Calculated properties

* gaseous FeI2(CO)4⁻, doublet, anion of: tetracarbonyldiiodoiron: ωB97X-D3(BJ) Hirshfeld charge on the Fe atom -0.09 e, least positive Hirshfeld charge on one I atom -0.52 e, most positive Hirshfeld charge on one I atom -0.47 e, Hirshfeld charge on each carbonyl ligand 0.02 e, Hirshfeld spin population on the Fe atom 0.96, lowest Hirshfeld spin population on one I atom 0.07
* gaseous FeI2(CO)3⁻, doublet, anion of: tricarbonyldiiodoiron: ωB97X-D3(BJ) Hirshfeld charge on the Fe atom -0.10 e, Hirshfeld charge on each I atom -0.36 e, least positive Hirshfeld charge on one carbonyl ligand -0.10 e, most positive Hirshfeld charge on one carbonyl ligand -0.04 e, Hirshfeld spin population on the Fe atom 1.00, Hirshfeld spin population on each I atom 0.04
* gaseous FeMe, name: methyliron: ωB97X-D3(BJ) Hirshfeld charge on the Fe atom 0.18 e, Hirshfeld charge on the methyl ligand -0.18 e, Hirshfeld spin population on the Fe atom 2.97, Hirshfeld spin population on the methyl ligand 0.03
* gaseous FeBr(CO)3⁻, triplet, anion of: bromotricarbonyliron: ωB97X-D3(BJ) Hirshfeld charge on the Fe atom -0.08 e, Hirshfeld charge on the Br atom -0.44 e, Hirshfeld charge on each carbonyl ligand -0.16 e, Hirshfeld spin population on the Fe atom 1.99, Hirshfeld spin population on the Br atom 0.12, Hirshfeld spin population on each carbonyl ligand -0.04
* gaseous Fe(OAc)2⁻, quartet, rearranged, anion of: bis(acetato)iron: ωB97X-D3(BJ) Hirshfeld charge on the Fe atom 0.10 e, Hirshfeld spin population on the Fe atom 2.91
* gaseous FeH(CO)3⁻, triplet, anion of: tricarbonylhydridoiron: ωB97X-D3(BJ) (remark: a ground state's spin is unsure) Hirshfeld charge on the Fe atom -0.18 e, Hirshfeld charge on the H atom -0.23 e, Hirshfeld charge on each carbonyl ligand -0.20 e, Hirshfeld spin population on the Fe atom 1.98, Hirshfeld spin population on the H atom 0.02, Hirshfeld spin population on each carbonyl ligand 0.00
* gaseous Fe(PF3)⁺, quartet, cation of: (trifluorophosphine)iron: ωB97X-D3(BJ) Hirshfeld charge on the Fe atom 0.67 e, Hirshfeld charge on the trifluorophosphine ligand 0.33 e, Hirshfeld spin population on the Fe atom 3.01, Hirshfeld spin population on the trifluorophosphine ligand -0.01
* gaseous FeBr2, name: iron dibromide: ωB97X-D3(BJ) Hirshfeld charge on the Fe atom 0.46 e, Hirshfeld charge on each Br atom -0.23 e, Hirshfeld spin population on the Fe atom 3.72, Hirshfeld spin population on each Br atom 0.14
* gaseous FeCp(CO)⁺, quintet, cation of: carbonyl(cyclopentadienyl)iron: ωB97X-D3(BJ) (remark: a ground state's spin is unsure) Hirshfeld charge on the Fe atom 0.47 e, Hirshfeld charge on the cyclopentadienyl ligand 0.24 e, Hirshfeld charge on the carbonyl ligand 0.29 e, Hirshfeld spin population on the Fe atom 3.49, Hirshfeld spin population on the cyclopentadienyl ligand 0.41, Hirshfeld spin population on the carbonyl ligand 0.10
* gaseous Fe(CO)4(NH3)⁺, doublet, cation of: amminetetracarbonyliron: ωB97X-D3(BJ) Hirshfeld charge on the Fe atom 0.07 e, least positive Hirshfeld charge on one carbonyl ligand 0.13 e, most positive Hirshfeld charge on one carbonyl ligand 0.16 e, Hirshfeld charge on the ammine ligand 0.35 e, Hirshfeld spin population on the Fe atom 0.91, lowest Hirshfeld spin population on one carbonyl ligand 0.01
* gaseous FeBr2(CO)4⁺, doublet, cation of: dibromotetracarbonyliron: ωB97X-D3(BJ) Hirshfeld charge on the Fe atom 0.03 e, Hirshfeld charge on each Br atom 0.10 e, least positive Hirshfeld charge on one carbonyl ligand 0.19 e, most positive Hirshfeld charge on one carbonyl ligand 0.20 e, Hirshfeld spin population on the Fe atom 0.01, Hirshfeld spin population on each Br atom 0.49
* gaseous FeH, name: iron monohydride: ωB97X-D3(BJ) Hirshfeld charge on the Fe atom 0.13 e, Hirshfeld charge on the H atom -0.13 e, Hirshfeld spin population on the Fe atom 2.99, Hirshfeld spin population on the H atom 0.01
* gaseous FeI2(CO)⁻, quartet, anion of: carbonyldiiodoiron: ωB97X-D3(BJ) Hirshfeld charge on the Fe atom 0.07 e, Hirshfeld charge on each I atom -0.44 e, Hirshfeld charge on the carbonyl ligand -0.18 e, Hirshfeld spin population on the Fe atom 3.04, Hirshfeld spin population on each I atom 0.08, Hirshfeld spin population on the carbonyl ligand -0.20
* gaseous FeBr2(CO)⁻, quartet, anion of: dibromo(carbonyl)iron: ωB97X-D3(BJ) Hirshfeld charge on the Fe atom 0.11 e, Hirshfeld charge on each Br atom -0.45 e, Hirshfeld charge on the carbonyl ligand -0.21 e, Hirshfeld spin population on the Fe atom 3.08, Hirshfeld spin population on each Br atom 0.08, Hirshfeld spin population on the carbonyl ligand -0.24
* gaseous FeI2(CO), name: carbonyldiiodoiron: ωB97X-D3(BJ) Hirshfeld charge on the Fe atom 0.27 e, Hirshfeld charge on each I atom -0.21 e, Hirshfeld charge on the carbonyl ligand 0.16 e, Hirshfeld spin population on the Fe atom 3.59, Hirshfeld spin population on each I atom 0.18, Hirshfeld spin population on the carbonyl ligand 0.04
* gaseous Fe(dmbd)(CO)2⁻, doublet, anion of: dicarbonyl(2,3-dimethylbutadiene)iron: ωB97X-D3(BJ) Hirshfeld charge on the Fe atom -0.03 e, Hirshfeld charge on the 2,3-dimethylbutadiene ligand -0.50 e, Hirshfeld charge on each carbonyl ligand -0.24 e, Hirshfeld spin population on the Fe atom 1.25, Hirshfeld spin population on the 2,3-dimethylbutadiene ligand -0.04, lowest Hirshfeld spin population on one carbonyl ligand -0.11